DFT results

[HSE06] W2N [P42/mnm]: computed band gap = 0.00 eV
[PET-OMat-S (machine-learned potential)] CdCuZn2Se4 [I-42m]: shear modulus (Hill average) = 16.26 GPa, Young's modulus (Hill average) = 44.37 GPa, elastic constant C11 = 66.73 GPa, elastic constant C12 = 47.69 GPa, elastic constant C13 = 47.78 GPa, elastic constant C33 = 69.87 GPa
[optB88-vdW] Ag2Li2MoO4 [C2/m] (remark: doubtful: it includes the strain energy of another functional's geometry): formation energy = -1.61 eV/atom
[AM05+SOC] B2 TaRu [Pm-3m], at 4.5 GPa: density of states within about 0.2 eV of the Fermi level = 1.489 states/eV per atom, mean Fermi velocity = 3.456 10⁵ m/s